Ti<sub>4</sub>RuAlC<sub>2</sub> (#187), on the lattice of Zr4RuAlC2 / HSE06 / theoretical band gap: 0.00 eV